r²SCAN run on I₂RbTl (R3̄m) finished: bulk modulus = 14 GPa
MACE-MPA-0 (machine-learned potential) run on BiBrCaS₂ (C2/m) finished: bulk modulus = 29 GPa